Simulation summary

Task: estimate the r²SCAN+D3(BJ)-ATM result for monoclinic BiIn3SeTe5 (Cm).
Answer: ΔE_f -0.32 eV/atom